First-principles data

Ni₂ZrSi₂ (space group I4/mmm, #139) was studied in rVV10, where its electronic DOS in a window of about ±0.2 eV centered on the Fermi energy equals 0.578 states/eV per atom.

CoNi₃ (space group P6₃/mmc, #194) (under biaxial strain of +2.4% in the (0001) plane, other dimensions fixed) was studied in r2SCAN, where its electronic DOS in a window of about ±0.2 eV centered on the Fermi energy equals 1.304 states/eV per atom, its degree of spin polarisation around E_F equals -78.19 %, its largest single-site spin moment (m_max) equals 2.104 μB, its strain energy equals 18.70 meV atom⁻¹ and its half-trace of the in-plane stress tensor (compression negative) equals 11.15 GPa. As measured, unstrained CoNi3 (Fm-3m) has an ordered moment of 1.9 μB (for Co, neutron diffraction).

Within SCAN+rVV10, Ni₂Mg (space group Fd3̄m, #227) is found to have an electronic DOS in a window of about ±0.2 eV centered on the Fermi energy of 0.903 states/eV per atom.

CdNb₄C₂As (space group P6̄m2, #187) was studied in r2SCAN, where its electronic DOS in a window of about ±0.2 eV centered on the Fermi energy equals 0.324 states/eV per atom.

Within PBEsol, Cr₂La₂CSi₂ (space group I4/mmm, #139) is found to have an electronic DOS in a window of about ±0.2 eV centered on the Fermi energy of 0.892 states/eV per atom.

1T-niobium diselenide (+2.4% strain along [112̄0], no Poisson relaxation) was studied in LDA, where its electronic DOS in a window of about ±0.2 eV centered on the Fermi energy equals 0.571 states/eV per atom, its avg. Fermi velocity v_F equals 4.844 10⁵ m/s, its strain energy equals 5.481 meV atom⁻¹ and its axial stress under uniaxial loading (tensile positive) equals 3.463 GPa.

Hf5ZrC2P2 (space group Amm2) was studied in AM05, where its electronic DOS in a window of about ±0.2 eV centered on the Fermi energy equals 0.351 states/eV per atom.

Ni₂PdPtSiGe₃ (space group Pm, #6) was studied in WC, where its electronic DOS in a window of about ±0.2 eV centered on the Fermi energy equals 0.334 states/eV per atom.